formula & space group & method & result \\
\hline
orthorhombic Al4 In1 La2 Zn3 & Amm2, orthorhombic & DFT (LDA) & volume 19.7 Å³/atom \\
tetragonal Al2 Ga2 In3 Sb7 & I-4m2, tetragonal & PET-MAD-S 1.6+D3(BJ) (machine-learned potential) & formation energy -0.20 eV/atom \\